Compound  Space group  Functional  Result
Tb<sub>5</sub>Au<sub>2</sub>Bi  #140  r2SCAN  elastic modulus c<sub>11</sub> 99.0 GPa; elastic modulus c<sub>12</sub> 49.7 GPa; elastic modulus c<sub>13</sub> 52.9 GPa; elastic modulus c<sub>33</sub> 87.2 GPa; elastic modulus c<sub>44</sub> 38.4 GPa; elastic modulus c<sub>66</sub> 16.8 GPa
C<sub>7</sub>H<sub>11</sub>NO<sub>4</sub>  #4  r2SCAN+rVV10  elastic modulus c<sub>46</sub> 3.4 GPa
Ca<sub>3</sub>Ga<sub>2</sub>  #15  r2SCAN  elastic modulus c<sub>46</sub> 4.1 GPa
ZrTi<sub>3</sub>Sb<sub>2</sub>P<sub>2</sub>  #156  r2SCAN  elastic modulus c<sub>11</sub> 190 GPa; elastic modulus c<sub>12</sub> 72.9 GPa; elastic modulus c<sub>13</sub> 89.5 GPa; elastic modulus c<sub>33</sub> 202 GPa; elastic modulus c<sub>44</sub> 114 GPa; elastic modulus c<sub>14</sub> -3.3 GPa
Pt<sub>6</sub>Ga<sub>8</sub>Si  #148  r2SCAN  elastic modulus c<sub>11</sub> 205 GPa; elastic modulus c<sub>12</sub> 125 GPa; elastic modulus c<sub>13</sub> 130 GPa; elastic modulus c<sub>33</sub> 218 GPa; elastic modulus c<sub>44</sub> 55.3 GPa; elastic modulus c<sub>14</sub> 0.1 GPa
Cu<sub>3</sub>Mn<sub>4</sub>S<sub>8</sub>  #8  r2SCAN  elastic modulus c<sub>44</sub> 26.2 GPa; elastic modulus c<sub>55</sub> 23.9 GPa; elastic modulus c<sub>66</sub> 29.9 GPa; elastic modulus c<sub>15</sub> -15.3 GPa; elastic modulus c<sub>25</sub> 2.7 GPa; elastic modulus c<sub>35</sub> -10.4 GPa
Mg2TaNbN4  P2/m  r2SCAN  elastic modulus c<sub>44</sub> 131 GPa; elastic modulus c<sub>55</sub> 130 GPa; elastic modulus c<sub>66</sub> 184 GPa; elastic modulus c<sub>15</sub> -4.5 GPa; elastic modulus c<sub>25</sub> 4.8 GPa; elastic modulus c<sub>35</sub> -0.8 GPa
Ni3Mn3Te2O16  Cm  r2SCAN+U  elastic modulus c<sub>44</sub> 69.5 GPa; elastic modulus c<sub>55</sub> 70.4 GPa; elastic modulus c<sub>66</sub> 72.7 GPa; elastic modulus c<sub>15</sub> 10.6 GPa; elastic modulus c<sub>25</sub> 1.0 GPa; elastic modulus c<sub>35</sub> 12.2 GPa
CoV<sub>2</sub>O<sub>6</sub> (cobalt(II) metavanadate)  #15  r2SCAN+U  elastic modulus c<sub>11</sub> 112 GPa; elastic modulus c<sub>12</sub> 51.4 GPa; elastic modulus c<sub>13</sub> 49.0 GPa; elastic modulus c<sub>22</sub> 91.1 GPa; elastic modulus c<sub>23</sub> 41.7 GPa; elastic modulus c<sub>33</sub> 119 GPa
BaCaAs2O7  P-1  r2SCAN  elastic modulus c<sub>44</sub> 21.9 GPa; elastic modulus c<sub>55</sub> 26.9 GPa; elastic modulus c<sub>66</sub> 11.5 GPa; elastic modulus c<sub>14</sub> 0.8 GPa; elastic modulus c<sub>15</sub> -0.7 GPa; elastic modulus c<sub>16</sub> 1.1 GPa
Y<sub>3</sub>CS<sub>2</sub>  #71  r2SCAN  elastic modulus c<sub>44</sub> 60.8 GPa; elastic modulus c<sub>55</sub> 95.0 GPa; elastic modulus c<sub>66</sub> 62.3 GPa
MgZr<sub>2</sub>TiN  #123  r2SCAN  elastic modulus c<sub>11</sub> 242 GPa; elastic modulus c<sub>12</sub> 64.1 GPa; elastic modulus c<sub>13</sub> 86.2 GPa; elastic modulus c<sub>33</sub> 260 GPa; elastic modulus c<sub>44</sub> 82.3 GPa; elastic modulus c<sub>66</sub> 58.6 GPa
Y<sub>2</sub>Cu<sub>2</sub>In  #65  r2SCAN  elastic modulus c<sub>44</sub> 30.4 GPa; elastic modulus c<sub>55</sub> 28.8 GPa; elastic modulus c<sub>66</sub> 51.3 GPa
Ba<sub>2</sub>CuAu<sub>2</sub>  #12  r2SCAN  elastic modulus c<sub>11</sub> 60.7 GPa; elastic modulus c<sub>12</sub> 28.6 GPa; elastic modulus c<sub>13</sub> 24.9 GPa; elastic modulus c<sub>22</sub> 64.6 GPa; elastic modulus c<sub>23</sub> 32.9 GPa; elastic modulus c<sub>33</sub> 56.0 GPa
Pb3GeO5  P21  r2SCAN  elastic modulus c<sub>44</sub> 26.4 GPa; elastic modulus c<sub>55</sub> 27.7 GPa; elastic modulus c<sub>66</sub> 32.9 GPa; elastic modulus c<sub>15</sub> 2.8 GPa; elastic modulus c<sub>25</sub> 2.3 GPa; elastic modulus c<sub>35</sub> 0.2 GPa
KLaGeSe4  P21  r2SCAN+rVV10  elastic modulus c<sub>44</sub> 9.9 GPa; elastic modulus c<sub>55</sub> 13.5 GPa; elastic modulus c<sub>66</sub> 12.7 GPa; elastic modulus c<sub>15</sub> -8.3 GPa; elastic modulus c<sub>25</sub> 0.9 GPa; elastic modulus c<sub>35</sub> 2.0 GPa
GdB<sub>3</sub>O<sub>6</sub> (gadolinium metaborate)  #15  r2SCAN  elastic modulus c<sub>44</sub> 96.5 GPa; elastic modulus c<sub>55</sub> 97.2 GPa; elastic modulus c<sub>66</sub> 40.4 GPa; elastic modulus c<sub>15</sub> 40.4 GPa; elastic modulus c<sub>25</sub> 27.5 GPa; elastic modulus c<sub>35</sub> 43.1 GPa
Ta2NiAl3  R-3m  r2SCAN  elastic modulus c<sub>11</sub> 350 GPa; elastic modulus c<sub>12</sub> 82.3 GPa; elastic modulus c<sub>13</sub> 102 GPa; elastic modulus c<sub>33</sub> 383 GPa; elastic modulus c<sub>44</sub> 133 GPa; elastic modulus c<sub>14</sub> -1.9 GPa
TiPt<sub>2</sub>Au  #59  r2SCAN  elastic modulus c<sub>11</sub> 349 GPa; elastic modulus c<sub>12</sub> 134 GPa; elastic modulus c<sub>13</sub> 173 GPa; elastic modulus c<sub>22</sub> 391 GPa; elastic modulus c<sub>23</sub> 154 GPa; elastic modulus c<sub>33</sub> 352 GPa
Ba<sub>5</sub>Ga<sub>4</sub>Se<sub>10</sub>  #42  r2SCAN+rVV10  elastic modulus c<sub>11</sub> 69.9 GPa; elastic modulus c<sub>12</sub> 28.9 GPa; elastic modulus c<sub>13</sub> 20.2 GPa; elastic modulus c<sub>22</sub> 76.4 GPa; elastic modulus c<sub>23</sub> 25.7 GPa; elastic modulus c<sub>33</sub> 51.9 GPa
GdCoGa5  P4/mmm  r2SCAN  elastic modulus c<sub>11</sub> 190 GPa; elastic modulus c<sub>12</sub> 39.1 GPa; elastic modulus c<sub>13</sub> 51.5 GPa; elastic modulus c<sub>33</sub> 187 GPa; elastic modulus c<sub>44</sub> 57.8 GPa; elastic modulus c<sub>66</sub> 56.1 GPa
Ba3CaTe4  Cmmm  r2SCAN+rVV10  elastic modulus c<sub>44</sub> 13.0 GPa; elastic modulus c<sub>55</sub> 35.6 GPa; elastic modulus c<sub>66</sub> 13.2 GPa
C<sub>20</sub>H<sub>6</sub>F<sub>8</sub>N<sub>6</sub>O<sub>6</sub>  #2  r2SCAN+rVV10  elastic modulus c<sub>11</sub> 20.9 GPa; elastic modulus c<sub>12</sub> 8.7 GPa; elastic modulus c<sub>13</sub> 8.4 GPa; elastic modulus c<sub>22</sub> 20.1 GPa; elastic modulus c<sub>23</sub> 14.1 GPa; elastic modulus c<sub>33</sub> 29.4 GPa
BaCa<sub>2</sub>Ge<sub>4</sub>  #71  r2SCAN  elastic modulus c<sub>44</sub> 31.8 GPa; elastic modulus c<sub>55</sub> 27.8 GPa; elastic modulus c<sub>66</sub> 41.3 GPa
BaYCuSe<sub>3</sub>  #63  r2SCAN+rVV10  elastic modulus c<sub>44</sub> 13.9 GPa; elastic modulus c<sub>55</sub> 31.5 GPa; elastic modulus c<sub>66</sub> 43.7 GPa
Mn<sub>3</sub>(PO<sub>4</sub>)<sub>2</sub> (trimanganese bis(orthophosphate))  #14  r2SCAN+U  elastic modulus c<sub>44</sub> 34.7 GPa; elastic modulus c<sub>55</sub> 39.0 GPa; elastic modulus c<sub>66</sub> 42.5 GPa; elastic modulus c<sub>15</sub> 11.7 GPa; elastic modulus c<sub>25</sub> 1.0 GPa; elastic modulus c<sub>35</sub> 5.4 GPa
Zr<sub>4</sub>GaP  #124  r2SCAN  elastic modulus c<sub>11</sub> 218 GPa; elastic modulus c<sub>12</sub> 68.0 GPa; elastic modulus c<sub>13</sub> 89.2 GPa; elastic modulus c<sub>33</sub> 209 GPa; elastic modulus c<sub>44</sub> 107 GPa; elastic modulus c<sub>66</sub> 79.6 GPa
La<sub>2</sub>Pd<sub>3</sub>Ge<sub>5</sub>  #72  r2SCAN  elastic modulus c<sub>11</sub> 175 GPa; elastic modulus c<sub>12</sub> 86.6 GPa; elastic modulus c<sub>13</sub> 74.6 GPa; elastic modulus c<sub>22</sub> 159 GPa; elastic modulus c<sub>23</sub> 74.3 GPa; elastic modulus c<sub>33</sub> 154 GPa
Sc<sub>2</sub>S<sub>3</sub> (discandium trisulfide)  #15  r2SCAN  elastic modulus c<sub>46</sub> 7.3 GPa
Na<sub>5</sub>H<sub>7</sub>Se<sub>4</sub>O<sub>18</sub>  #2  r2SCAN  elastic modulus c<sub>11</sub> 55.4 GPa; elastic modulus c<sub>12</sub> 21.1 GPa; elastic modulus c<sub>13</sub> 20.4 GPa; elastic modulus c<sub>22</sub> 59.3 GPa; elastic modulus c<sub>23</sub> 25.4 GPa; elastic modulus c<sub>33</sub> 70.9 GPa
VO(PO<sub>4</sub>) (oxovanadium(V) phosphate)  #85  r2SCAN+rVV10  elastic modulus c<sub>16</sub> 17.2 GPa
Ba<sub>2</sub>ZnF<sub>6</sub>  #14  r2SCAN  elastic modulus c<sub>11</sub> 39.6 GPa; elastic modulus c<sub>12</sub> 31.2 GPa; elastic modulus c<sub>13</sub> 25.1 GPa; elastic modulus c<sub>22</sub> 70.9 GPa; elastic modulus c<sub>23</sub> 41.7 GPa; elastic modulus c<sub>33</sub> 74.4 GPa